| Formula | Space group | System | Functional | Result |
|---|---|---|---|---|
| rutile-type O2Ru | - | - | optB88-vdW | mean density of states in a window of roughly ±0.4 eV centred on EF 0.708 states/eV per atom |
| AlC4TiV2 | C2/m, no. 12 | (010)-oriented surface, 7.4 Å slab | r2SCAN meta-GGA | work function φ 4.61 eV |